{"formula": "Ti3S4Se2", "sg": "P3m1", "case": "As substituting for Se (site 2 of 2), 1 in 8", "xc": "rVV10", "density of states within about 0.4 eV of the Fermi level [states/eV per atom]": 0.325}
{"formula": "YGe2TaO8", "sg": "I-4m2, no. 119", "case": "neutral Ge-site vacancy (site 1 of 2), 36 atoms/cell", "xc": "GW (G0W0@r²SCAN)", "remark": "doubtful", "calculated widest gap near the Fermi level [eV]": 2.337}
{"formula": "Ti2VMoC4", "sg": "R3m", "case": "Mn substituting for V, 1 in 4", "xc": "DFT-HSE06", "remark": "doubtful", "net spin moment of the cell [μB]": 4.825}
{"formula": "Te2SeO7", "case": "2D form", "xc": "DFT-PBEsol", "ionization energy [eV]": 8.12}
{"formula": "Ba2Pd2Se3S", "sg": "Pm", "xc": "DFT-r2SCAN", "bulk modulus [GPa]": 40}
{"formula": "SnHf2MoS8", "sg": "C2/m, no. 12", "case": "neutral S-site vacancy (next to 2 Hf and 1 Mo), 24 atoms/cell", "xc": "DFT-r2SCAN", "mean outward shift of the defect site's first shell of neighbours [Å]": 0.379, "largest shift of a host atom [Å]": 0.526}
{"formula": "HfSnS3Te", "sg": "P3m1, no. 156", "case": "As substituting for S (site 2 of 3), 1 out of 12", "xc": "HSE06+D3(BJ)", "density of states within about 0.4 eV of the Fermi level [states/eV per atom]": 0.149}
{"formula": "Ca2Mg3Au2Ga", "sg": "Cm", "xc": "WC", "density of states within about 0.2 eV of the Fermi level [states/eV per atom]": 0.487}
{"formula": "Ti4AgC3", "sg": "P6_3/mmc, no. 194", "case": "B substituting for C (site 2 of 2), 16.7% B substitution", "xc": "DFT-HSE06", "density of states within about 0.4 eV of the Fermi level [states/eV per atom]": 0.385}
{"formula": "Ga2Al2Te3Se3", "sg": "P1, no. 1", "xc": "PET-OMat-S (machine-learned potential)", "volume [Å³/atom]": 29.2}
{"formula": "Mg4CdHg5Te10", "sg": "C2", "xc": "DFT-r2SCAN", "volume [Å³/atom]": 34.8}
{"formula": "VZnGa2", "sg": "I-4m2, no. 119", "xc": "PET-OMat-S (machine-learned potential)", "elastic constant C44 [GPa]": 71.14, "Poisson's ratio (Hill average)": 0.235, "longitudinal speed of sound in a polycrystal [km/s]": 5.205, "transverse speed of sound in a polycrystal [km/s]": 3.063, "elastic Debye temperature [K]": 412.1}